First-principles data

According to r2SCAN meta-GGA, a pair made of germanium replacing aluminum and a missing oxygen atom in corundum (aluminum oxide) (net charge -1 e) (remark: such values missed their lab check) has an initial-state O 1s binding-energy shift from the perfect crystal (mean over 2 atoms 2.4 Å from the defect's centre) of -0.70 eV, an initial-state O 1s binding-energy shift from the perfect crystal (one atom 2.5 Å from the defect's centre) of -0.88 eV, an initial-state O 1s binding-energy shift from the perfect crystal (one atom 2.6 Å from the defect's centre) of -1.05 eV, an initial-state O 1s binding-energy shift from the perfect crystal (one atom 2.7 Å from the defect's centre) of -0.11 eV, an initial-state O 1s binding-energy shift from the perfect crystal (mean over 2 atoms 2.8 Å from the defect's centre) of -0.23 eV and an initial-state O 1s binding-energy shift from the perfect crystal (one atom 2.9 Å from the defect's centre) of -0.35 eV. According to r2SCAN meta-GGA, Ga on In's site next to interstitial O in bixbyite In2O3 (space group Ia-3) (charge 0, on the In site with 6 O at 2.13 to 2.23 Å) (remark: such values missed their lab check) has an initial-state O 1s binding-energy shift from the perfect crystal (one atom 1.0 Å from the defect's centre) of 1.21 eV, an initial-state O 1s binding-energy shift from the perfect crystal (one atom 2.1 Å from the defect's centre, the 3rd highest in value of 3 sorts there) of -0.12 eV, an initial-state O 1s binding-energy shift from the perfect crystal (one atom 2.1 Å from the defect's centre, the 2nd highest in value of 3 sorts there) of -0.05 eV, an initial-state O 1s binding-energy shift from the perfect crystal (one atom 2.1 Å from the defect's centre, the highest in value of 3 sorts there) of 1.79 eV, an initial-state O 1s binding-energy shift from the perfect crystal (one atom 2.3 Å from the defect's centre) of -0.09 eV and an initial-state O 1s binding-energy shift from the perfect crystal (one atom 2.4 Å from the defect's centre) of 0.11 eV. At the r2SCAN meta-GGA level, carbon in an interstitial position in α-quartz silicon dioxide (net charge +2 e) (remark: such values missed their lab check; metastable, as the same atoms form a lower defect) shows an initial-state O 1s binding-energy shift from the perfect crystal (one atom 3.7 Å from the defect's centre) of 1.38 eV, an initial-state O 1s binding-energy shift from the perfect crystal (one atom 4.1 Å from the defect's centre) of 1.64 eV and an initial-state O 1s binding-energy shift from the perfect crystal (one atom 4.2 Å from the defect's centre) of 1.71 eV. At the r2SCAN meta-GGA level, tungsten replacing tin in rutile stannic oxide (space group No. 136) (net charge +2 e) (remark: such values missed their lab check) shows an initial-state O 1s binding-energy shift from the perfect crystal (mean over 4 atoms 1.9 Å from the defect's centre) of 1.52 eV, an initial-state O 1s binding-energy shift from the perfect crystal (mean over 2 atoms 2.0 Å from the defect's centre) of 1.33 eV and an initial-state O 1s binding-energy shift from the perfect crystal (mean over 4 atoms 3.6 Å from the defect's centre) of 0.61 eV.